* α-cristobalite SiO2(101) surface with 4.9 single silanol groups per nm², Cl atom (in CHCl2HfO2; bonded to Hf; one of 2 alike) of the adsorbed product of the step O-HfCl3* + HCOOH → O-HfCl2(O2CH)* + HCl (earlier: HfCl4 binds at O-H and loses Cl as HCl), at a coverage of 0.61/nm²: PBEsol ΔSCF on r2SCAN+rVV10 geometries (remark: its lab check passed, but had no case like this; the product may have lower forms) BE(Cl 2p3/2) relative to E_vac of the surface prior to adsorption (single-line experimental calibration) 204.82 eV
* 0.25 ML O(hcp)/Ru(0001)-(2×2), Cl atom (bonded to Si, and to Ru of the surface) of intact adsorbed SiH2Cl2, at a coverage of 0.99/nm²: r2SCAN ΔSCF on r2SCAN+rVV10 geometries (remark: its lab check passed, but had no case like this; at best metastable, as a reacted form is lower) Cl 2p3/2 XPS peak position on a Fermi-referenced binding-energy scale calibrated with one measured line 200.00 eV
* bare (110) face of RuAl, Cl atom (in CH3AlCl; bonded to Al, and to Ru of the surface) of reacted AlMeCl2 (split into CH3AlCl (on Ru) and Cl (on Al and Ru)), at a coverage of 1.00/nm²: r2SCAN ΔSCF on r2SCAN+rVV10 geometries (remark: its lab check passed, but had no case like this; other products may be lower) Cl 2p3/2 XPS peak position on a Fermi-referenced binding-energy scale calibrated with one measured line 198.67 eV
* Cl/Si(100)-(2×1) (1 ML, one Cl per dimer atom), surface Cl atom (bonded to Hf of the adsorbate; 2.6 Å above the adsorbate-free surface's top heavy atom) beside reacted HfCp2Me2 (split into C11H13ClHf (with Cl from the slab, with no bond to the surface) and CH3 (on Si)), at a coverage of 0.85/nm²: PBEsol ΔSCF on r2SCAN+rVV10 geometries (remark: its lab check passed, but had no case like this; other products may be lower) BE(Cl 2p3/2) relative to E_vac of the surface prior to adsorption (single-line experimental calibration) 203.45 eV
* amorphous HfO2 surface at a coverage of 6.7 OH per nm², Cl atom (bonded to 3 F, and to O of the surface) of intact adsorbed ClF3, at a coverage of 0.84/nm²: HSE06 ΔSCF on r2SCAN+rVV10 geometries (remark: its lab check passed, but had no case like this; one small patch, and a learned potential made the glass; at best metastable, as a reacted form is lower; less sure, as electrons probably drifted into a level that the hole pulls down) BE(Cl 2p3/2) relative to E_vac of the surface prior to adsorption (single-line experimental calibration) 208.68 eV
* bare NiSi(010), in the setting Pnma, whose b is the shortest axis, Cl atom (in Cl3Ti; bonded to Ti, and to Si of the surface; one of 2 alike) of reacted TiCl4 (split into Cl3Ti (on Ni and Si) and Cl (on Si)), coverage 0.89 per nm²: PBEsol ΔSCF on r2SCAN+rVV10 geometries (remark: its lab check passed, but had no case like this; the thin slab distorts; the surface is metastable, as it has a lower form; other products may be lower) Cl 2p3/2 XPS peak position on a Fermi-referenced binding-energy scale calibrated with one measured line 198.95 eV
* pristine α-Al2O3(0001), Cl atom (in Cl5Si2; bonded to Si, and to Al of the surface; Cl-Si 2.20 Å, Cl-surface Al 2.51 Å; one of 2 alike) of reacted Si2Cl6 (split into Cl5Si2 (on Al and O) and Cl (on Al)), at a coverage of 0.73/nm²: PBEsol ΔSCF on r2SCAN+rVV10 geometries (remark: its lab check passed, but had no case like this; other products may be lower) BE(Cl 2p3/2) relative to E_vac of the surface prior to adsorption (single-line experimental calibration) 204.34 eV
* Si-terminated bare CoSi2(111) surface (outermost trilayer Si-Co-Si), Cl atom (in CH3AlCl; bonded to Al, and to Si of the surface) of reacted AlMe2Cl (split into CH3AlCl (on Co and Si) and CH3 (on Si)), at a coverage of 0.91/nm²: PBEsol ΔSCF on r2SCAN+rVV10 geometries (remark: its lab check passed, but had no case like this; other products may be lower) Cl 2p3/2 XPS peak position on a Fermi-referenced binding-energy scale calibrated with one measured line 199.12 eV
* pristine Al(111), Cl atom (in Cl2MoO; bonded to Mo, and to Al of the surface) of the adsorbed product of the step MoO2Cl2 → MoOCl2* + O*, at a coverage of 0.91/nm²: PBEsol ΔSCF on r2SCAN+rVV10 geometries (remark: its lab check passed, but had no case like this; the product may have lower forms) Cl 2p3/2 XPS peak position on a Fermi-referenced binding-energy scale calibrated with one measured line 198.86 eV
* bare (110) face of NiAl, Cl atom (in Cl2Ga; bonded to Ga, and to Al of the surface) of reacted GaCl3 (split into Cl2Ga (on Al and Ni) and Cl (on Al and Ni)), at a coverage of 1.08/nm²: r2SCAN ΔSCF on r2SCAN+rVV10 geometries (remark: its lab check passed, but had no case like this; other products may be lower) Cl 2p3/2 XPS peak position on a Fermi-referenced binding-energy scale calibrated with one measured line 198.61 eV
* TiN(111), with a full layer of NH in the places of the next N, Cl atom (in Cl3Ti; bonded to Ti; accepting an H bond from N; Cl-Ti 2.43 Å) of the adsorbed product of the step N-H* + TiCl4 → N-TiCl3* + HCl, coverage 1.08 per nm²: PBEsol ΔSCF on r2SCAN+rVV10 geometries (remark: its lab check passed, but had no case like this; an idealized termination; the product may have lower forms) Cl 2p3/2 XPS peak position on a Fermi-referenced binding-energy scale calibrated with one measured line 197.57 eV
* clean β-Si3N4(0001) surface, Cl atom (bonded to Hf) of intact adsorbed HfCl4, at a coverage of 0.67/nm²: PBEsol ΔSCF on r2SCAN+rVV10 geometries (remark: its lab check passed, but had no case like this; the surface is metastable, as it has a lower form; partly dissociated, with a bond stretched by over 18%) BE(Cl 2p3/2) relative to E_vac of the surface prior to adsorption (single-line experimental calibration) 203.86 eV
* amorphous InGaZnO4 with 6.9 OH per nm², Cl atom (bonded to Ga of the surface; accepting 2 H bonds from O) of reacted SiCl4 (split into Cl3Si (on O) and Cl (on Ga)), coverage 0.86 per nm²: PBEsol ΔSCF on r2SCAN+rVV10 geometries (remark: its lab check passed, but had no case like this; one small patch, and a learned potential made the glass; the surface is metastable, as it has a lower form; other products may be lower) BE(Cl 2p3/2) relative to E_vac of the surface prior to adsorption (single-line experimental calibration) 203.06 eV
* pristine Cu(111), Cl atom (in CH3Cl2Si; bonded to Si) of reacted SiMeCl3 (split into CH3Cl2Si (on Cu) and Cl (on Cu)), at a coverage of 1.14/nm²: RPBE ΔSCF on r2SCAN+rVV10 geometries (remark: its lab check passed, but had no case like this; other products may be lower) Cl 2p3/2 XPS peak position on a Fermi-referenced binding-energy scale calibrated with one measured line 198.90 eV
* bare Mo(110), Cl atom (bonded to Si, and to Mo of the surface; one of 3 alike) of intact adsorbed SiHCl3, coverage 0.89 per nm²: RPBE ΔSCF on r2SCAN+rVV10 geometries (remark: its lab check passed, but had no case like this; at best metastable, as a reacted form is lower) Cl 2p3/2 XPS peak position on a Fermi-referenced binding-energy scale calibrated with one measured line 200.83 eV